{"compound": "near-interface Ga vacancy, SiO2 on the polar faces of Al0.25Ga0.75N", "system": "1.2 Å into the Al0.25Ga0.75N from interface 2, the N face, (000-1), of Al0.25Ga0.75N against SiO2, at a site bonded to 4 N", "method": "HISS", "remark": "one site in one model; a metastable level in HSE06; the defect moves or rebonds away from this site; the same calculation in HSE06 missed its lab check", "ε(-1/-2) − E_VBM, Al0.25Ga0.75N [eV]": 2.27}
{"compound": "an N dangling bond (backed by two Si) with Se in place of the N near the interface of Si3N4 on the polar faces of Al0.25Ga0.75N", "system": "3.3 Å into the amorphous Si3N4 from interface 1, the metal face, (0001), of Al0.25Ga0.75N against Si3N4", "method": "TASK", "remark": "one site in one model; includes a wider rearrangement of the stack; the same calculation in HSE06 missed its lab check", "ε(0/-2) − E_VBM, Al0.25Ga0.75N [eV]": 3.56}
{"compound": "V_N–F pair near the Al2O3/Al0.25Ga0.75N(0001) heterointerface", "system": "1.5 Å into the Al0.25Ga0.75N from interface 1, the Ga face, (0001), of Al0.25Ga0.75N against Al2O3", "method": "HISS", "remark": "one site in one model; a metastable level in HSE06; the same calculation in HSE06 missed its lab check", "ε(+2/+1) − E_VBM, Al0.25Ga0.75N [eV]": 3.31, "ε(+1/0) − E_VBM, Al0.25Ga0.75N [eV]": 2.63}